When an O atom (bonded to 1 In, 1 Ga and 1 Zn; 2.87 Å from the defect) at an O vacancy holding two H (charge 0; as two H on metals; the missing O was bonded to 2 In and 1 Ga; nearest metals Ga at 1.9 Å, In at 2.3 Å, In at 2.3 Å, In at 3.5 Å and Zn at 4.0 Å) in a-InGaZnO<sub>4</sub> (low density, 4.75 g/cc) is calculated with r2SCAN (remark: such values missed their lab check; a learned potential made the glass; the sign means little, as η is near 1), the quadrupole coupling C_Q of ¹⁷O is -4.75 MHz and the field-gradient asymmetry η is 0.96.